{"compound": "reaction Al(Me-amd)* → Al* + Me-amd* on Al-terminated θ-CuAl2(001) precovered with 10.9 Al per nm²", "system": "1.46 nm² cell, Me-amd: N,N'-dimethylacetamidinate", "method": "RPBE//rev-vdW-DF2", "remark": "the surface itself rearranges; the saddle has no imaginary mode on a rigid slab", "activation barrier from the adsorbed reactant [eV]": 0.80}